wurtzite AlSb; PET-OMAD-S+D3(BJ) (machine-learned potential); incompressibility 55 GPa; vs expt.: AlSb (zincblende, F-43m): bulk modulus = 58 GPa
francium potassium iodide (Fr$_2$KI$_3$) (P$\bar{3}$m1); GGA-PBEsol; theoretical electronic band gap 3.5 eV
KNa$_2$AsI$_6$ (R3), neutral K vacancy, 40-site supercell; GGA-PBEsol (remark: doubtful: the moment doesn't fit the electron count, so bands are partly filled on this k-mesh); theoretical max. energy gap near E$_F$ 2.560 eV; theoretical energy gap between occupied and unoccupied states 0.000 eV
scandium indium sulfide (Sc$_6$InS$_4$) (P2$_1$/m), neutral In self-interstitial, 44-site supercell; GGA-PBEsol; N(E) within ~0.4 eV of E$_F$ 0.562 states/eV per atom
Al6C3N2 (R-3m), Nb substituting for Al (next to 1 N), 1 in 24; GGA-PBEsol (remark: doubtful: the moment doesn't fit the electron count, so bands are partly filled on this k-mesh); total spin moment m$_s$ of the cell 0.748 Bohr magnetons; max. atomic spin moment m$_s$ 0.221 Bohr magnetons
Rh$_2$Pd intermetallic (I4/mmm), (100)-oriented surface, thickness t = 8.1 Å; HSE06 hybrid DFT; N(E) within ~0.2 eV of E$_F$ 1.046 states/eV per atom
lead palladium chloride (Pb$_2$PdCl$_6$) (P2$_1$/c), (001)-oriented surface, thickness t = 4.0 Å; HISS+SOC; theoretical lowest direct bandgap 3.806 eV
Ca$_6$ZnGa intermetallic (I4/mmm); HSE06 hybrid DFT; theoretical electronic band gap 0.0 eV
Ru3PtGeSi3 (P4mm); GGA-PBEsol; elastic modulus C$_{33}$ 342.1 GPa; elastic modulus C$_{44}$ 83.00 GPa; Hill-averaged Poisson ratio 0.344; isotropic aggregate V$_P$ 5.899 km s⁻¹; polycrystalline shear wave velocity 2.879 km s⁻¹; Debye temperature from elastic constants 408.8 K
La$_3$RhAu intermetallic (Cmcm); GGA-PBEsol; N(E) within ~0.2 eV of E$_F$ 0.917 states/eV per atom
strontium hafnium lead oxide (Sr$_2$HfPbO$_6$) (P2$_1$/c), (010)-oriented surface, thickness t = 8.8 Å; vdW-DF-C09; conduction band minimum below the vacuum level 4.3 eV
zirconium niobium telluride (ZrNb$_2$Te$_6$) (C2/m); optB86b-vdW; theoretical electronic band gap 0.0 eV